formula  symmetry  system  theory  result
O6 Pd1 Pt1 Te1  P-31c  at 600 K  DFT (r2SCAN)  lattice thermal conductivity 7.4 W/mK; phonon thermal conductivity of the isotopically pure crystal 7.4 W/mK; lattice contribution to the thermal conductivity with 100 nm grains 5.0 W/mK; lattice thermal diffusivity αL 2.3 mm²/s; constant-volume volumetric heat capacity ρc_v 3.19 MJ/(m³ K); heat-capacity-weighted anharmonic phonon linewidth as a percentage of frequency 1.6
F2 Fe1 O8 P2 V1  P-1  at 300 K  r²SCAN+U  κph ∥ a 6.7 W/mK; phonon thermal conductivity along b 5.5 W/mK; lattice thermal conductivity along the c axis 7.0 W/mK
Y2FeSbO7  Imma  at 300 K  r²SCAN+U  κph ∥ a 2.5 W/mK; phonon thermal conductivity along b 2.8 W/mK; lattice thermal conductivity along the c axis 2.2 W/mK
RbMnSb  P4/nmm  at 300 K  r²SCAN+rVV10  lattice thermal conductivity 3.4 W/mK; phonon thermal conductivity of the isotopically pure crystal 3.4 W/mK; lattice contribution to the thermal conductivity with 100 nm grains 2.4 W/mK; lattice thermal diffusivity αL 2.6 mm²/s; constant-volume volumetric heat capacity ρc_v 1.30 MJ/(m³ K); heat-capacity-weighted anharmonic phonon linewidth as a percentage of frequency 1.3
MgZnSi2O6  C2/c  at 600 K  DFT (r2SCAN)  κph ∥ a 2.8 W/mK; phonon thermal conductivity along b 2.8 W/mK; lattice thermal conductivity along the c axis 5.3 W/mK
BaSrZnP2  Cmc21  at 600 K  r²SCAN+rVV10  lattice thermal conductivity 0.86 W/mK; phonon thermal conductivity of the isotopically pure crystal 0.87 W/mK; lattice contribution to the thermal conductivity with 100 nm grains 0.74 W/mK; lattice thermal diffusivity αL 0.56 mm²/s; constant-volume volumetric heat capacity ρc_v 1.54 MJ/(m³ K); heat-capacity-weighted anharmonic phonon linewidth as a percentage of frequency 7.0
In2TeSe2  I41md  at 600 K  r²SCAN+rVV10  lattice thermal conductivity 0.57 W/mK; phonon thermal conductivity of the isotopically pure crystal 0.57 W/mK; lattice contribution to the thermal conductivity with 100 nm grains 0.44 W/mK; lattice thermal diffusivity αL 0.47 mm²/s; constant-volume volumetric heat capacity ρc_v 1.21 MJ/(m³ K); heat-capacity-weighted anharmonic phonon linewidth as a percentage of frequency 5.3
Ga2 S2 Se2 Sr1  Cccm  at 300 K  r²SCAN+rVV10  κph ∥ a 4.7 W/mK; phonon thermal conductivity along b 2.4 W/mK; lattice thermal conductivity along the c axis 2.3 W/mK